With r2SCAN, we obtain for P substituting for Si at the (114)[1-10] symmetric tilt grain boundary in C11b WSi2 (substituting on the most compressed Si site, one solute atom per 0.82 nm²) (remark: not checked against measurements) an impurity segregation energy with respect to a substitutional lattice site in bulk WSi2 (negative if bound) of -0.24 eV.

Calculations on P substituting for W at the coincidence interface of tetragonal WSi2(110) with Si-terminated 3C-SiC(111) (substituting for W 1.1 Å from the interface plane, one solute atom per 0.71 nm², matched at 4:9 surface cells, rotated by 0.2°, SiC strained by -1.7% and -2.5%) with r2SCAN (remark: not checked against measurements; an idealized interface, with no sites tried inside the SiC) yield an impurity segregation energy with respect to a substitutional lattice site in bulk WSi2 (negative if bound) of -2.77 eV.

With r2SCAN, we obtain for S substituting for W at the coincidence interface of tetragonal WSi2(110) with Ti-terminated TiN(111) (substituting on the most open W site, one solute atom per 0.71 nm², matched at 4:9 surface cells, rotated by 0.2°, TiN strained by 1.2% and 0.4%) (remark: not checked against measurements; an idealized interface, with no sites tried inside the TiN; the solute relaxes over 1 Å off that site) an impurity segregation energy with respect to a substitutional lattice site in bulk WSi2 (negative if bound) of -3.48 eV.